Computed values

DFT-LDA predicts that Cu<sub>3</sub>Ti<sub>2</sub>W<sub>2</sub> in P3m1 has a density of states N(E) averaged over approximately E<sub>F</sub> ± 0.2 eV of 0.813 states/eV per atom.